We ran DFT-r2SCAN on the La$_{2}$MgY(100) surface (space group No. 12) (slab thickness = 10.5 Å) (remark: doubtful) and found that its DOS within ~0.2 eV of E$_{F}$ is 1.279 states/eV per atom.
When a (110)-cut slab of Au$_{2}$GaZr (t ≈ 9 Å, outermost Au atoms replaced with Pd) is calculated with DFT-PBEsol, the work function Φ is 3.98 eV.
We ran r²SCAN0 on Al$_{6}$As$_{5}$Sb (space group No. 6) and found that its theoretical maximum gap around the Fermi energy is 2.446 eV and its theoretical E$_{LUMO}$ − E$_{HOMO}$ is 2.446 eV.
When the Sc$_{2}$SiTe(10-10) surface (space group No. 166) (slab thickness = 3.4 Å) is calculated with DFT-r2SCAN, the DOS within ~0.2 eV of E$_{F}$ is 0.493 states/eV per atom.